Crystal; Space group; Case; Theory; Formation energy [eV/atom]
Cs4Si5; Cm; no spin; r²SCAN; -0.07
Mn2CoPt; Fm-3m; -; r²SCAN; -0.43
NaCrTiO4; P21/m; -; LDA; -2.66
SrCa₂N₂; C2/m, no. 12; -; r²SCAN; -0.83